Simulation summary

DFT-LDA predicts that the (010) face of ordered Sn0.75Ge0.25O2 [Immm, orthorhombic] (9.9 Å film) has an electron affinity (EA) of 6.95 eV.